Computed values

1. monoclinic ZrO2 (space group P21/c), F on O's site next to Sc on Zr's site, charge +1, spin 1/2, on the O site with 3 Zr at a mean 2.09 Å, about C1 symmetry, nucleus: O with 3 Zr at 2.06 to 2.15 Å, 2.72 Å from the atom with the most spin: PBEsol on HSE06 geometries isotropic hyperfine interaction with the oxygen-17 nucleus -3.68 MHz, ¹⁷O anisotropic HFCC A_aniso (A∥ = A_iso + 2A_aniso) -12.0 MHz, ¹⁷O nuclear quadrupole coupling e²Qq/h 1.08 MHz, spin density integrated over the atom's Voronoi cell 0.077 electrons
2. quartz (SiO2) (space group P3221, trigonal), tellurium atom occupying an oxygen lattice site, charge +1, spin 1/2, about C1 symmetry, nucleus: O with 2 Si at 1.61 to 1.62 Å, 2.97 Å from the atom with the most spin: PBEsol on HSE06 geometries isotropic hyperfine interaction with the oxygen-17 nucleus -5.57 MHz, ¹⁷O anisotropic HFCC A_aniso (A∥ = A_iso + 2A_aniso) -2.58 MHz, ¹⁷O nuclear quadrupole coupling e²Qq/h -5.22 MHz, spin density integrated over the atom's Voronoi cell 0.019 electrons
3. alpha-Al2O3, magnesium atom occupying an aluminum lattice site next to an yttrium atom occupying an aluminum lattice site, charge +1, spin 1, about C1 symmetry, nucleus: O with 2 Al at 1.91 to 1.93 Å, 1 Mg at 2.00 Å, 1 Y at 2.12 Å and 1 O at 2.16 Å, 2.62 Å from the atom with the most spin: HSE06 isotropic hyperfine interaction with the oxygen-17 nucleus -37.0 MHz, ¹⁷O anisotropic HFCC A_aniso (A∥ = A_iso + 2A_aniso) -25.8 MHz, ¹⁷O nuclear quadrupole coupling e²Qq/h -4.93 MHz, electric field gradient asymmetry parameter 0.72, spin density integrated over the atom's Voronoi cell 0.316 electrons, Ns↑ − Ns↓ in the atom's PAW sphere 0.011 electrons
4. baddeleyite-type HfO2, lanthanum atom occupying a hafnium lattice site next to the copper interstitial, charge +1, spin 1/2, about C1 symmetry, nucleus: O with 1 Cu at 1.91 Å, 2 Hf at 2.14 to 2.15 Å and 1 La at 2.42 Å, 1.91 Å from the atom with the most spin: HSE06 isotropic hyperfine interaction with the oxygen-17 nucleus -29.8 MHz, ¹⁷O anisotropic HFCC A_aniso (A∥ = A_iso + 2A_aniso) -16.5 MHz, spin density integrated over the atom's Voronoi cell 0.091 electrons, Ns↑ − Ns↓ in the atom's PAW sphere 0.004 electrons, p contribution to the site's PAW-sphere spin magnetisation 0.077 electrons
5. rutile TiO2, gallium atom occupying a titanium lattice site next to the hydrogen interstitial, charge -1, spin 1/2, about C1 symmetry, nucleus: O with 3 Ti at 1.87 to 2.04 Å, 2.04 Å from the atom with the most spin: DD-PBE0 on HSE06 geometries isotropic hyperfine interaction with the oxygen-17 nucleus 5.04 MHz, ¹⁷O anisotropic HFCC A_aniso (A∥ = A_iso + 2A_aniso) -2.39 MHz, spin density integrated over the atom's Voronoi cell 0.013 electrons
6. ZrSiO4 (space group I41/amd, tetragonal), aluminum atom occupying a silicon lattice site next to a fluorine atom occupying an oxygen lattice site, charge -1, spin 1/2, about Cs symmetry, nucleus: O with 1 Si at 1.62 Å and 2 Zr at 2.14 to 2.27 Å, 2.27 Å from the atom with the most spin: HSE06 isotropic hyperfine interaction with the oxygen-17 nucleus 1.55 MHz, ¹⁷O anisotropic HFCC A_aniso (A∥ = A_iso + 2A_aniso) -0.66 MHz, ¹⁷O nuclear quadrupole coupling e²Qq/h -3.20 MHz, electric field gradient asymmetry parameter 0.51, spin density integrated over the atom's Voronoi cell 0.010 electrons, p contribution to the site's PAW-sphere spin magnetisation -0.001 electrons
7. Si2N2O (space group Cmc21, orthorhombic), nickel atom occupying a silicon lattice site, charge 0, spin 2, about C1 symmetry, nucleus: O with 2 Si at 1.61 to 1.63 Å, 3.77 Å from the atom with the most spin: DD-PBE0 on HSE06 geometries isotropic hyperfine interaction with the oxygen-17 nucleus -3.07 MHz, ¹⁷O anisotropic HFCC A_aniso (A∥ = A_iso + 2A_aniso) -1.04 MHz, ¹⁷O nuclear quadrupole coupling e²Qq/h -5.33 MHz, spin density integrated over the atom's Voronoi cell 0.020 electrons
8. β-Ga2O3 (space group C2/m, monoclinic), calcium atom occupying a gallium lattice site next to an iron atom occupying a gallium lattice site, charge +1, spin 3/2, on the Ga site with 6 O at a mean 2.00 Å and the Ga site with 6 O at a mean 2.00 Å, about C1 symmetry, nucleus: O with 1 Fe at 1.87 Å and 2 Ga at 1.89 to 1.93 Å, 1.87 Å from the atom with the most spin: r²SCAN on HSE06 geometries (remark: the ground state is unsure; in a test radical the isotropic part was over 25% off the all-electron value) isotropic hyperfine interaction with the oxygen-17 nucleus -7.08 MHz, ¹⁷O anisotropic HFCC A_aniso (A∥ = A_iso + 2A_aniso) -4.76 MHz
9. alpha-quartz GeO2 (space group P3121), Hf on Ge's site next to a vacancy of Ge, charge -1, spin 1/2, about C1 symmetry, nucleus: O with 1 Ge at 1.70 Å and 1 Hf at 2.02 Å, part of the defect, 3.42 Å from the atom with the most spin: r²SCAN on HSE06 geometries (remark: in a test radical the isotropic part was over 25% off the all-electron value) isotropic hyperfine interaction with the oxygen-17 nucleus 0.07 MHz, ¹⁷O anisotropic HFCC A_aniso (A∥ = A_iso + 2A_aniso) -0.19 MHz
10. hafnon (HfSiO4), phosphorus atom occupying a silicon lattice site next to an yttrium atom occupying a hafnium lattice site, charge -1, spin 1/2, about C1 symmetry, nucleus: O with 1 P at 1.61 Å and 2 Hf at 2.19 to 2.30 Å, 1.61 Å from the atom with the most spin: DD-PBE0 on HSE06 geometries (remark: this charge is never the stable one) isotropic hyperfine interaction with the oxygen-17 nucleus -29.3 MHz, ¹⁷O anisotropic HFCC A_aniso (A∥ = A_iso + 2A_aniso) -5.67 MHz, ¹⁷O nuclear quadrupole coupling e²Qq/h -5.84 MHz, spin density integrated over the atom's Voronoi cell 0.037 electrons
11. HfZrO4 (space group Pc, monoclinic), gallium atom occupying a hafnium lattice site next to the hydrogen interstitial, polar orthorhombic phase, Hf and Zr in alternate (001) planes, charge +1, spin 1/2, about C1 symmetry, nucleus: O with 2 Hf at 2.10 to 2.18 Å, 1 Zr at 2.25 Å and 1 O at 2.27 Å, 2.27 Å from the atom with the most spin: HSE06 (remark: a lower, rearranged state exists) isotropic hyperfine interaction with the oxygen-17 nucleus -58.4 MHz, ¹⁷O anisotropic HFCC A_aniso (A∥ = A_iso + 2A_aniso) -61.9 MHz, ¹⁷O nuclear quadrupole coupling e²Qq/h -5.21 MHz, electric field gradient asymmetry parameter 0.09, spin density integrated over the atom's Voronoi cell 0.379 electrons, Ns↑ − Ns↓ in the atom's PAW sphere 0.010 electrons
12. B1 MgO, scandium atom occupying a magnesium lattice site, charge 0, spin 1/2, about D4h symmetry, nucleus: O with 6 Mg at 2.10 to 2.11 Å, 3.64 Å from the atom with the most spin, mean of 8 alike: DD-PBE0 on HSE06 geometries isotropic hyperfine interaction with the oxygen-17 nucleus -0.09 MHz, ¹⁷O anisotropic HFCC A_aniso (A∥ = A_iso + 2A_aniso) -0.25 MHz, ¹⁷O nuclear quadrupole coupling e²Qq/h 0.04 MHz, spin density integrated over the atom's Voronoi cell 0.001 electrons